We ran DFT (r2SCAN) on Fe6 P4 Zr1 (#187) and found that its ΔHf is -0.53 eV per atom.

When Au1 Ir3 Sn4 Sr2 (#115) is calculated with DFT (r2SCAN), the ΔHf is -0.50 eV per atom.

We ran DFT (r2SCAN) on Ag5 Pd6 S1 (#71) and found that its ΔHf is -0.10 eV per atom.

We ran DFT (r2SCAN) on C2 Cr4 Ge1 In1 (#187) and found that its ΔHf is -0.02 eV per atom.

We ran r2SCAN+U+rVV10 on Br3 K1 V1 (#194) and found that its ΔHf is -1.51 eV per atom.

We ran r2SCAN+rVV10 on As1 Sn1 Sr1 (#129) and found that its ΔHf is -0.91 eV per atom.

When Pt3 Rh1 Zn1 (#63) is calculated with DFT (r2SCAN), the ΔHf is -0.27 eV per atom.

When Tl3PbIn3Br8 (R-3m) is calculated with r2SCAN+rVV10, the ΔHf is -0.83 eV per atom.

When Au1 Y1 Zn4 (#187) is calculated with DFT (r2SCAN), the ΔHf is -0.43 eV per atom.

When Na1 Rb3 S6 U2 (#12) is calculated with r2SCAN+rVV10, the ΔHf is -1.72 eV per atom.

We ran DFT (r2SCAN) on Cs1 O4 Sr1 V1 (#11) and found that its ΔHf is -2.82 eV per atom.

When La4PdZn3 (P4/mmm) is calculated with DFT (r2SCAN), the ΔHf is -0.44 eV per atom.

We ran r2SCAN+U+rVV10 on Br5 Co1 K3 (#140) and found that its ΔHf is -1.55 eV per atom.

We ran DFT (r2SCAN) on Al1 Cu1 Si1 (#216) and found that its ΔHf is -0.09 eV per atom.

We ran r2SCAN+rVV10 on CsSrTaS4 (P21/m) and found that its ΔHf is -1.70 eV per atom.

When B15 Gd2 K7 O30 Sr1 (#155) is calculated with DFT (r2SCAN), the ΔHf is -2.72 eV per atom.